Calculations on Rb2TeI4 [I4/mmm, #139] with r²SCAN+rVV10 yield a distance between the nearest tellurium and iodine atoms of 2.98 Å and a distance between the nearest rubidium and iodine atoms of 3.74 Å.

With r²SCAN, we obtain for Al4Y2Sr6O15 [C2, #5] a m* of holes at 35° from the normal to (001) of 6.0 m_e, a m*_h,b of 7.9 m_e and a hole mass 35° off the a-axis of 18 m_e.

Calculations on Sn2Al3CuLa3 [P-62m, #189] with r²SCAN yield an elastic shear modulus of 32.8 GPa, a Young's modulus E of 84.2 GPa, a Poisson's ratio ν of 0.28, a calculated density of 5.91 g/cc, a bulk modulus B of 64.1 GPa and an A_U of 1.9.

Calculations on WTlBr3Cl3 [Cm, #8] with r²SCAN+U+rVV10 shifted to the HSE06 gap yield a long-wavelength index of refraction of 2.31, an ε_inf of 5.32, a refractive index at 589 nm of 2.62, a Δn (long-wavelength limit) of 0.168, a birefringence at a wavelength of 589 nm of 0.916 and a lowest photon energy with direct absorption coefficient α_dir ≥ 1 μm⁻¹ of 1.49 eV.